formula & space group & functional & result \\
\hline
CaEuCu2Sb2 & P-3m1 & r²SCAN & unsigned quadrupole coupling constant (QCC) of Eu 19.9 MHz; frequency of the uppermost Eu NQR line 5.96 MHz; V_zz(Cu) 6.90 ×10²¹ V/m²; EFG asymmetry parameter η at the Cu site 0.00; unsigned quadrupole coupling constant (QCC) of Cu 36.7 MHz; frequency of the uppermost Cu NQR line 18.4 MHz \\
BaPdAgIn & R3m & r²SCAN & unsigned quadrupole coupling constant (QCC) of Pd 151 MHz; frequency of the uppermost Pd NQR line 45.3 MHz; V_zz(Ag) 13.3 ×10²¹ V/m²; EFG asymmetry parameter η at the Ag site 0.00; V_zz(In) 18.7 ×10²¹ V/m²; EFG asymmetry parameter η at the In site 0.00 \\
TlAgCaF6 & P42nm & r²SCAN & unsigned quadrupole coupling constant (QCC) of Ca 1.90 MHz; frequency of the uppermost Ca NQR line 0.405 MHz \\
NaLiCu2F8 & I422 & r²SCAN & unsigned quadrupole coupling constant (QCC) of Li 0.020 MHz; frequency of the uppermost Li NQR line 0.010 MHz; V_zz(Cu) -24.3 ×10²¹ V/m²; EFG asymmetry parameter η at the Cu site 0.03; unsigned quadrupole coupling constant (QCC) of Cu 129 MHz; frequency of the uppermost Cu NQR line 64.5 MHz \\
LaY2ZrO & P4/mmm & r²SCAN & unsigned quadrupole coupling constant (QCC) of O 0.485 MHz; frequency of the uppermost O NQR line 0.145 MHz \\
Hf2NbCu & P4/mmm & r²SCAN & unsigned quadrupole coupling constant (QCC) of Nb 64.0 MHz; frequency of the uppermost Nb NQR line 10.7 MHz; V_zz(Cu) -2.94 ×10²¹ V/m²; EFG asymmetry parameter η at the Cu site 0.00; unsigned quadrupole coupling constant (QCC) of Cu 15.6 MHz; frequency of the uppermost Cu NQR line 7.81 MHz \\
Gd2Sc2Ge2C & I4/mmm & r²SCAN & unsigned quadrupole coupling constant (QCC) of Sc 61.8 MHz; frequency of the uppermost Sc NQR line 13.3 MHz; V_zz(Ge) -1.95 ×10²¹ V/m²; EFG asymmetry parameter η at the Ge site 0.07; unsigned quadrupole coupling constant (QCC) of Ge 9.27 MHz; frequency of the uppermost Ge NQR line 1.54 MHz \\
CsGaSnTe3 & Cmcm & r2SCAN+rVV10 & unsigned quadrupole coupling constant (QCC) of Ga 21.8 MHz; frequency of the uppermost Ga NQR line 11.2 MHz; V_zz(Sn) -1.50 ×10²¹ V/m²; EFG asymmetry parameter η at the Sn site 0.68 \\
V4Cr2Ga & R-3m & r²SCAN & unsigned quadrupole coupling constant (QCC) of Ga 5.98 MHz; frequency of the uppermost Ga NQR line 2.99 MHz \\
Ni2CoSe2 & Ibam & r²SCAN & unsigned quadrupole coupling constant (QCC) of Co 21.0 MHz; frequency of the uppermost Co NQR line 4.47 MHz; V_zz(Se) 4.48 ×10²¹ V/m²; EFG asymmetry parameter η at the Se site 0.32 \\
PrNHCl & P63mc & r²SCAN & unsigned quadrupole coupling constant (QCC) of H 0.255 MHz; frequency of the uppermost H NQR line 0.191 MHz; V_zz(Cl) 2.00 ×10²¹ V/m²; EFG asymmetry parameter η at the Cl site 0.00; unsigned quadrupole coupling constant (QCC) of Cl 3.95 MHz; frequency of the uppermost Cl NQR line 1.98 MHz \\
CaLaAu & P-62m & r²SCAN & unsigned quadrupole coupling constant (QCC) of La 23.9 MHz; frequency of the uppermost La NQR line 5.09 MHz \\
Ca2Cu3Zn2 & C2/m & r²SCAN & unsigned quadrupole coupling constant (QCC) of Zn 19.8 MHz; frequency of the uppermost Zn NQR line 5.92 MHz \\
RbMgAsO4·6H2O & Pmn21 & r2SCAN+rVV10 & unsigned quadrupole coupling constant (QCC) of Mg 3.41 MHz; frequency of the uppermost Mg NQR line 1.01 MHz; V_zz(As) 1.70 ×10²¹ V/m²; EFG asymmetry parameter η at the As site 0.96; unsigned quadrupole coupling constant (QCC) of As 12.8 MHz; frequency of the uppermost As NQR line 7.31 MHz \\
Sr2Ni4SbAs3 & P-4m2 & r²SCAN & unsigned quadrupole coupling constant (QCC) of Sb 313 MHz; frequency of the uppermost Sb NQR line 93.9 MHz \\
RbLiTlBi & R3m & r2SCAN+rVV10 & unsigned quadrupole coupling constant (QCC) of Li 0.180 MHz; frequency of the uppermost Li NQR line 0.090 MHz; V_zz(Tl) -3.56 ×10²¹ V/m²; EFG asymmetry parameter η at the Tl site 0.00; V_zz(Bi) 16.7 ×10²¹ V/m²; EFG asymmetry parameter η at the Bi site 0.00 \\
Au8ZnIn2 & Immm & r²SCAN & unsigned quadrupole coupling constant (QCC) of In 116 MHz; frequency of the uppermost In NQR line 19.1 MHz \\
Ti2GeO6 & P42/mnm & r²SCAN & unsigned quadrupole coupling constant (QCC) of Ge 19.3 MHz; frequency of the uppermost Ge NQR line 3.19 MHz \\
Pt2CrAl & P4/mmm & r²SCAN & unsigned quadrupole coupling constant (QCC) of Al 0.431 MHz; frequency of the uppermost Al NQR line 0.129 MHz \\
Pt2PdAl & P4/mbm & r²SCAN & unsigned quadrupole coupling constant (QCC) of Al 11.9 MHz; frequency of the uppermost Al NQR line 3.51 MHz \\
TlCaScBr6 & P-31c & r2SCAN+rVV10 & unsigned quadrupole coupling constant (QCC) of Br 81.0 MHz; frequency of the uppermost Br NQR line 45.4 MHz \\
LaPtAlSi2 & I4mm & r²SCAN & unsigned quadrupole coupling constant (QCC) of Al 8.06 MHz; frequency of the uppermost Al NQR line 2.42 MHz; V_zz(Si) 3.43 ×10²¹ V/m²; EFG asymmetry parameter η at the Si site 0.84 \\
AlGeI & Cmcm & r2SCAN+rVV10 & unsigned quadrupole coupling constant (QCC) of Ge 34.7 MHz; frequency of the uppermost Ge NQR line 5.56 MHz; V_zz(I) -40.0 ×10²¹ V/m²; EFG asymmetry parameter η at the I site 0.32; unsigned quadrupole coupling constant (QCC) of I 666 MHz; frequency of the uppermost I NQR line 196 MHz \\
ScPd4Cu & C2/m & r²SCAN & unsigned quadrupole coupling constant (QCC) of Cu 20.8 MHz; frequency of the uppermost Cu NQR line 10.9 MHz \\